Task: estimate the r²SCAN result for orthorhombic Ni2GaSi3 [C2221].
Answer: product of resistivity and electron mean free path along the least favourable axis 31.0 ×10⁻¹⁶ Ω m²

Q: What does r²SCAN give for monoclinic Zr5Te [C2/m]?
A: The EFG tensor eigenvalue V_zz for Te is -10.5 ×10²¹ V/m² and the electric field gradient asymmetry η at the tellurium nucleus is 0.32.